First-principles data

We ran LC-ωPBE-D3(BJ)/SMD//B3LYP-D4 on the aqueous cleavage of the B-O bond of BF2-OSi(OH)3 (a cluster model of borosilicate glass) by H3PO4 (3 further explicit waters, etchant at 1 mol/L, associative path) (remark: this method missed its lab check; the change with temperature is unreliable; rough, as its top isn't a saddle) and found that its log10 of the pseudo-first-order Eyring rate constant per bond in s⁻¹ at 80 °C and 1 mol/L etchant is 0.8.